Compound & Space group & Functional & Stabilisation energy of the polar phase relative to the non-polar reference [meV per atom] & Polarization switching barrier [meV per atom] \\
\hline
CsBiO$_2$ & C2/c, No. 15 & r²SCAN, an upper bound & 0.0 & 0.0 \\
Cs$_2$Zr(BO$_3$)$_2$ & R$\bar{3}$m, No. 166 & r²SCAN, an upper bound & 0.0 & 0.0 \\